DFT results

Compound & Case & Functional & Remark & Vacuum level difference between the polar faces (positive minus negative) [eV] \\
\hline
a free-standing (011) film of 8 cation layers cut from polar orthorhombic (Pca21) HfO2 & polar axis c, 1×2 cell, with 3 × (F⁻ added on the positive face and O replaced by F on the negative face) per 74 Å² cell & LDA on r2SCAN+rVV10 geometries & not checked against measurements; it may have no barrier to the lower form; only metastable & 0.53 \\
unsupported (011) nanosheet comprising 8 cationic layers of orthorhombic Pca21-ZrO2 & ε_biaxial = +1.5%, 1 OH⁻(ads) on P+ and 1 H⁺(ads) on P− per cell of area 39 Å², polar axis ∥ [001] & r2SCAN+rVV10 & not checked against measurements; sensitive to the arrangement of H & 1.38 \\
unsupported (011) nanosheet comprising 10 cationic layers of orthorhombic Pca21-Hf0.5Zr0.5O2 & bare faces, alternately stacked Hf and Zr planes, polar direction parallel to c & r2SCAN on r2SCAN+rVV10 geometries & not checked against measurements; it may have no barrier to the lower form; only metastable & -2.46 \\